Calculated properties

Formula; Space group; Theory; Result
Zn2N; R-3m, #166; PET-MAD, harmonic, on a structure that the potential relaxed and DFT didn't; "lowest Γ-point optical phonon frequency from a machine-learned potential (negative if imaginary) 72 cm⁻¹; ML-potential frequency of the top Gamma-point phonon excluding the LO shift 572 cm⁻¹; lowest phonon frequency at cell-doubling wavevectors from a machine-learning potential (negative if imaginary) 25 cm⁻¹; upper limit of the phonon spectrum predicted by an ML potential 610 cm⁻¹; average vibrational frequency calculated with a machine-learned force field 264 cm⁻¹; upper edge divided by lower edge of the lowest-frequency gap in the phonon spectrum computed with a machine-learning force field (1 without a gap) 1.08"
NdPd3H4; Imm2, #44; PET-OMat, harmonic, on a structure that the potential relaxed and DFT didn't; "lowest Γ-point optical phonon frequency from a machine-learned potential (negative if imaginary) 40 cm⁻¹; ML-potential frequency of the top Gamma-point phonon excluding the LO shift 1231 cm⁻¹; lowest phonon frequency at cell-doubling wavevectors from a machine-learning potential (negative if imaginary) 17 cm⁻¹; largest imaginary phonon frequency from a machine-learning potential (given as negative, 0 if none) 0 cm⁻¹; upper limit of the phonon spectrum predicted by an ML potential 1249 cm⁻¹; average vibrational frequency calculated with a machine-learned force field 483 cm⁻¹"
Ge3MoN3; P-1, #2; PET-MAD, harmonic, on a structure that the potential relaxed and DFT didn't; "lowest Γ-point optical phonon frequency from a machine-learned potential (negative if imaginary) 21 cm⁻¹; ML-potential frequency of the top Gamma-point phonon excluding the LO shift 895 cm⁻¹; lowest phonon frequency at cell-doubling wavevectors from a machine-learning potential (negative if imaginary) 12 cm⁻¹; largest imaginary phonon frequency from a machine-learning potential (given as negative, 0 if none) 0 cm⁻¹; upper limit of the phonon spectrum predicted by an ML potential 895 cm⁻¹; average vibrational frequency calculated with a machine-learned force field 376 cm⁻¹"
SrIr5Ge3; P63/m, #176; PET-MAD, harmonic, on a structure that the potential relaxed and DFT didn't; "lowest Γ-point optical phonon frequency from a machine-learned potential (negative if imaginary) 43 cm⁻¹; ML-potential frequency of the top Gamma-point phonon excluding the LO shift 273 cm⁻¹; lowest phonon frequency at cell-doubling wavevectors from a machine-learning potential (negative if imaginary) 24 cm⁻¹; largest imaginary phonon frequency from a machine-learning potential (given as negative, 0 if none) 0 cm⁻¹; upper limit of the phonon spectrum predicted by an ML potential 273 cm⁻¹; average vibrational frequency calculated with a machine-learned force field 150 cm⁻¹"
PdGa2O5; C2/m, #12; PET-MAD, harmonic, on a structure that the potential relaxed and DFT didn't; "lowest Γ-point optical phonon frequency from a machine-learned potential (negative if imaginary) 96 cm⁻¹; ML-potential frequency of the top Gamma-point phonon excluding the LO shift 752 cm⁻¹; lowest phonon frequency at cell-doubling wavevectors from a machine-learning potential (negative if imaginary) 34 cm⁻¹; largest imaginary phonon frequency from a machine-learning potential (given as negative, 0 if none) 0 cm⁻¹; upper limit of the phonon spectrum predicted by an ML potential 759 cm⁻¹; average vibrational frequency calculated with a machine-learned force field 389 cm⁻¹"
CrIr2Ag; P4/mmm; PET-OMat, harmonic, on a structure that the potential relaxed and DFT didn't; "lowest Γ-point optical phonon frequency from a machine-learned potential (negative if imaginary) 12 cm⁻¹; ML-potential frequency of the top Gamma-point phonon excluding the LO shift 297 cm⁻¹; lowest phonon frequency at cell-doubling wavevectors from a machine-learning potential (negative if imaginary) 4 cm⁻¹; largest imaginary phonon frequency from a machine-learning potential (given as negative, 0 if none) 0 cm⁻¹; upper limit of the phonon spectrum predicted by an ML potential 297 cm⁻¹; average vibrational frequency calculated with a machine-learned force field 143 cm⁻¹"
MnWO4(SeO3); P21/c; PET-OMat, harmonic, on a structure that the potential relaxed and DFT didn't; "lowest Γ-point optical phonon frequency from a machine-learned potential (negative if imaginary) 58 cm⁻¹; ML-potential frequency of the top Gamma-point phonon excluding the LO shift 900 cm⁻¹; lowest phonon frequency at cell-doubling wavevectors from a machine-learning potential (negative if imaginary) 39 cm⁻¹; largest imaginary phonon frequency from a machine-learning potential (given as negative, 0 if none) 0 cm⁻¹; upper limit of the phonon spectrum predicted by an ML potential 906 cm⁻¹; average vibrational frequency calculated with a machine-learned force field 380 cm⁻¹"
Co3Ag3Sb4; Pm, #6; PET-OMat, harmonic, on a structure that the potential relaxed and DFT didn't; "lowest Γ-point optical phonon frequency from a machine-learned potential (negative if imaginary) 12 cm⁻¹; ML-potential frequency of the top Gamma-point phonon excluding the LO shift 257 cm⁻¹; lowest phonon frequency at cell-doubling wavevectors from a machine-learning potential (negative if imaginary) 5 cm⁻¹; largest imaginary phonon frequency from a machine-learning potential (given as negative, 0 if none) 0 cm⁻¹; upper limit of the phonon spectrum predicted by an ML potential 257 cm⁻¹; average vibrational frequency calculated with a machine-learned force field 134 cm⁻¹"
Cu3Ga2P4; Amm2, #38; PET-MAD, harmonic, on a structure that the potential relaxed and DFT didn't; "lowest Γ-point optical phonon frequency from a machine-learned potential (negative if imaginary) 13 cm⁻¹; ML-potential frequency of the top Gamma-point phonon excluding the LO shift 394 cm⁻¹; lowest phonon frequency at cell-doubling wavevectors from a machine-learning potential (negative if imaginary) 6 cm⁻¹; largest imaginary phonon frequency from a machine-learning potential (given as negative, 0 if none) 0 cm⁻¹; upper limit of the phonon spectrum predicted by an ML potential 394 cm⁻¹; average vibrational frequency calculated with a machine-learned force field 213 cm⁻¹"
Zn3AlAs3; P3m1, #156; PET-MAD, harmonic, on a structure that the potential relaxed and DFT didn't; "lowest Γ-point optical phonon frequency from a machine-learned potential (negative if imaginary) -19 cm⁻¹; ML-potential frequency of the top Gamma-point phonon excluding the LO shift 346 cm⁻¹; lowest phonon frequency at cell-doubling wavevectors from a machine-learning potential (negative if imaginary) -19 cm⁻¹; largest imaginary phonon frequency from a machine-learning potential (given as negative, 0 if none) -19 cm⁻¹; upper limit of the phonon spectrum predicted by an ML potential 364 cm⁻¹"
CuGa2Si2; P-3m1; PET-MAD, harmonic, on a structure that the potential relaxed and DFT didn't; "lowest Γ-point optical phonon frequency from a machine-learned potential (negative if imaginary) 10 cm⁻¹; ML-potential frequency of the top Gamma-point phonon excluding the LO shift 504 cm⁻¹; lowest phonon frequency at cell-doubling wavevectors from a machine-learning potential (negative if imaginary) 4 cm⁻¹; largest imaginary phonon frequency from a machine-learning potential (given as negative, 0 if none) 0 cm⁻¹; upper limit of the phonon spectrum predicted by an ML potential 504 cm⁻¹; average vibrational frequency calculated with a machine-learned force field 218 cm⁻¹"
Ba3Sb2P4; P-1; PET-MAD, harmonic, on a structure that the potential relaxed and DFT didn't; "lowest Γ-point optical phonon frequency from a machine-learned potential (negative if imaginary) -18 cm⁻¹; ML-potential frequency of the top Gamma-point phonon excluding the LO shift 408 cm⁻¹; lowest phonon frequency at cell-doubling wavevectors from a machine-learning potential (negative if imaginary) -24 cm⁻¹; largest imaginary phonon frequency from a machine-learning potential (given as negative, 0 if none) -24 cm⁻¹; upper limit of the phonon spectrum predicted by an ML potential 409 cm⁻¹"